First-principles data

reaction IrCp(CO)2* → IrCp(CO)* + CO* on Ir(111) precovered with 1.9 (Cp) per nm², periodic surface cell of 1.61 square nanometres | harmonic transition-state theory on rev-vdW-DF2 (remark: this method missed its lab check on clean surfaces' barriers; the layer has a lower arrangement that the search missed; may be too fast, as any rise to the separated fragments isn't counted) | log10 of the reactive sticking coefficient at 300 °C, neglecting site blocking by the layer 0.0
Mn-substituted Mo(111) (one host atom replaced in the top layer) | BEEF-vdW on rescaled rev-vdW-DF2 geometries (remark: the same calculation in rev-vdW-DF2 missed its lab check on pure metals) | energy change on replacing one Mo with Mn (free-atom Mn and solid Mo references) -3.49 eV | segregation energy relative to the equivalent site 5.2 Å below the surface (negative if this site is favored) -0.75 eV